Computed values

## interstitial O atom in the vicinity of the a-HfO2/a-In2O3 interface, 6.8 Å into the amorphous In2O3 from interface 1, bonded to 1 In + 2 O at charge +2, bonded to 4 In at charge -2
HSE06 hybrid DFT results
remark: one site in one model; a metastable level; the glass itself may hold the carrier; the defect moves or rebonds away from this site; this method missed its lab check; includes rebonding
Franck–Condon (vertical) transition level from charge +1 to 0, above E_v of a-In2O3: 2.75 eV
reorganisation energy released in charge state 0 after vertical charge transition from +1: 1.61 eV
ΔQ (+1/0): 12.2 amu^½ Å

## reaction AlH3(N(CH3)3)* → AlH2(N(CH3)3)* + H* on Mo(110) precovered with 2.3 acac per nm², 1.75 nm² cell, acac: acetylacetonate
harmonic transition-state theory on RPBE//rev-vdW-DF2 results
remark: the layer has a lower arrangement that the search missed; may be too fast, as any rise to the separated fragments isn't counted
log10(reaction probability per collision from the gas) at 300 °C, site blocking by the layer ignored: 0.0